crystal & space group & system & functional & result \\
\hline
PbFCl-type NdSF & - & F_i, in the growth that favours it most & r2SCAN with HSE06 band edges & formation energy with Fermi level at valence band top (charge +1) 1.16 eV; formation energy with Fermi level at valence band top (charge -1) 4.43 eV \\
strontium indium sulfide & Fddd & In_Sr, site 16f at 0.12 0.37 0.12, in the growth that favours it most & r2SCAN+rVV10 with HSE06 band edges & formation energy with Fermi level at valence band top (charge +1) -0.13 eV; formation energy with Fermi level at valence band top (charge 0) 1.34 eV; formation energy with Fermi level at valence band top (charge -1) 3.14 eV \\